Calculated properties

* Si$_{2}$CN$_{4}$ (silicon carbodiimide nitride) (Aea2, #41), Pt at an interstitial site: DD-RSH-CAM (remark: a lower state may be missing; spin-orbit coupling matters here, and is left out; less sure for a partly filled d or f shell; a charge may not be stable; this method missed its lab check) (0/-) level relative to the valence band maximum 4.94 eV, (0/-) level's depth below the conduction band minimum 2.51 eV, (-/2-) level relative to the valence band maximum 5.09 eV, (-/2-) level's depth below the conduction band minimum 2.37 eV
* HfZrO$_{4}$ (HZO) (Pc, #7), H–Sc complex (H$_\text{i}$–Sc$_\text{Hf}$), an ordered alloy, in its lowest form at each charge: DFT-r2SCAN (remark: one charge would lose its carrier to a band; not checked against measurements) (+/0) level relative to the valence band maximum -0.09 eV, pressure coefficient of ε(+1/0) − E$_{V}$ -2 meV/GPa, ∂(E$_{CBM}$ − ε(+1/0))/∂P 15 meV/GPa
* adjacent Co_Mo–O_S complex in free-standing monolayer 2H-MoS$_{2}$: dielectric-dependent range-separated hybrid r²SCAN (remark: a charge is only barely stable; such values missed their lab check) (-/2-) level relative to the valence band maximum 2.64 eV, (-/2-) level's depth below the conduction band minimum 0.11 eV, (-1/-2) transition level referenced to vacuum -4.02 eV
* tin interstitial in amorphous HfO$_{2}$, mean over cells' lowest sites: DFT-r2SCAN (remark: not checked against measurements; a learned potential made the glass) (4+/2+) level relative to the valence band maximum 1.56 eV
* wurtzite BeO (P63mc), Re on Be's site: G₀W₀@r²SCAN + r²SCAN relaxation energies (remark: spin-orbit coupling matters here, and is left out; less sure for a partly filled d or f shell; an unsure finite-size correction; the host's gap may be too narrow; not converged with the cell's size; not checked against measurements) (2+/+) level relative to the valence band maximum 4.27 eV
* Al$_{4}$Sb$_{3}$As (P-43m, #215), Pt on the Al site, an ordered alloy: DFT-HSE06 (remark: spin-orbit coupling matters here, and is left out; less sure for a partly filled d or f shell) (+/0) level relative to the valence band maximum 0.35 eV, (+/0) level's depth below the conduction band minimum 1.07 eV, (0/-) level relative to the valence band maximum 0.74 eV, (0/-) level's depth below the conduction band minimum 0.69 eV
* wurtzite GaN (P63mc), Si on Ga's site next to a vacancy of Ga, net spin 2 μB at charge 0 and 1 μB at charge -1: DD-r²SCAN (remark: the spin is unsure) (0/-) level relative to the valence band maximum 1.78 eV, (0/-) level's depth below the conduction band minimum 1.91 eV
* adjacent Fe_W–O_Se complex in free-standing monolayer 2H-WSe$_{2}$: r²SCAN+rVV10 (remark: such values missed their lab check) (+/0) level relative to the valence band maximum 0.14 eV, (+/0) level's depth below the conduction band minimum 1.56 eV, (+1/0) transition level referenced to vacuum -5.21 eV, (0/-) level relative to the valence band maximum 1.00 eV, (0/-) level's depth below the conduction band minimum 0.71 eV, (0/-1) transition level referenced to vacuum -4.35 eV